- fifth transition state in the aqueous oxidation of the Ge-Ge bond of GeF3-GeH3 (a cluster model of germanium) by HO2⁻, 3 further explicit waters, etchant at 1 mol/L, multistep oxidation; at this point: Ge-O forms and Ge-O breaks: B3LYP-D4/C-PCM (remark: the vibrations don't confirm a saddle) Ge-Ge distance (bond to the leaving group) 2.443 Å, magnitude of the imaginary frequency 23 cm-1, Ge-O distance (forming bond) 2.467 Å, angle between the forming bond and the bond to the leaving group 82 degrees